aqueous Ge–O cleavage reaction between F⁻ and Ge(OH)F2-OSiH3 (a molecular model of the oxide of SiGe), associative pathway, 3 additional explicit waters, etchant concentration 1 mol/L / r2SCAN-D4/SMD//B3LYP-D4 (remark: this method missed its lab check) / free energy ΔG of the fourth reaction intermediate referenced to infinitely separated reactants (adduct, 25 °C) -34.2 kJ mol⁻¹ / G(TS5, Ge–O cleavage) − G(separated reactants) at 25 °C -22.3 kJ mol⁻¹ / relative free energy of the product complex (PC) at 25 °C, with the sum of the isolated reactants set to zero -40.3 kJ mol⁻¹
aqueous SiF3-Ge(GeH3)3 + F⁻ reaction (Si–Ge cleavage, SiGe cluster model), associative pathway, 3 additional explicit waters, etchant concentration 1 mol/L / LC-ωPBE-D3(BJ)/SMD//B3LYP-D4 (remark: this method missed its lab check) / G(INT4) − G(separated reactants), bond broken, new group on the center, 25 °C 24.0 kJ mol⁻¹ / Gibbs energy change from the isolated reactants to the fifth transition state (H transfer) at 25 °C 19.2 kJ mol⁻¹ / relative free energy of the product complex (PC) at 25 °C, with the sum of the isolated reactants set to zero -95.1 kJ mol⁻¹